First-principles data

| formula | system | functional | remark | result |
|---|---|---|---|---|
| low-cristobalite SiO2(101) (single-silanol coverage: 4.9 nm⁻²) | band of the O-H stretch of weakly hydrogen-bonded OH bonded to Si (the lower in wavenumber of 2 such; 2 modes per cell) at the reacting site before the step O-H* + SiMe3(OEt) → O-SiMe2(OEt)* + CH4, supercell cross-section 1.6 nm² | PBEsol | such values missed their lab check in r2SCAN+rVV10 | ω_harm (intensity-weighted mean) 3491 cm⁻¹ |
| amorphous InGaZnO4 | O atom (neighbours Ga at 1.81 Å (which has 4 O), Zn at 1.97 Å (5 O), In at 2.12 Å (4 O); 3.86 Å from the defect) at interstitial H (charge -1; as H on metal; nearest metals In at 1.8 Å, In at 2.2 Å, Zn at 2.4 Å, Ga at 3.1 Å and Ga at 3.3 Å) | r2SCAN | not checked against measurements; a learned potential made the glass; usually not the lowest form at this charge; includes a lasting rearrangement of the glass; without the cell's charged background, about 0.2 eV higher per unit of positive charge; with the core hole its sign may differ | initial-state ΔBE(O 1s) vs. the O mean in the defect-free film -0.18 eV; O 1s binding energy shift in the initial-state approximation, relative to the same atom without the defect -0.93 eV |
| F⁻-mediated splitting of Si(OSiH3)(OH)2-OSiH3 (SiO2 model cluster) at its Si–O bond under aqueous conditions | with 2 extra explicit water molecules and 1 M etchant, via an associative route | DLPNO-CCSD(T)/CBS//B3LYP-D4 plus ωB97M-V/SMD solvation | this method missed its lab check | free energy of activation ΔG_act (25 °C, max. rise from reactants or any prior minimum) 54.0 kJ mol⁻¹; base-10 logarithm of the per-bond Eyring rate in s⁻¹ at 25 °C and an etchant concentration of 1 mol L⁻¹ 3.3 |
| zinc-blende GaP | Cr_i diffusion, path: the lowest for long-range travel, charge +1 | r2SCAN | not checked against measurements | E_m 0.74 eV; migration volume (positive if pressure raises the barrier) 5.6 Å^3; biaxial strain sensitivity of the activation energy for migration, (001) plane, tension positive -35 meV/%; smallest signed change in migration barrier per unit tensile strain over all orientations, uniaxial stress along [110] -31 meV/%; highest change in migration barrier per unit tensile strain over all orientations, uniaxial stress along [110] -3 meV/% |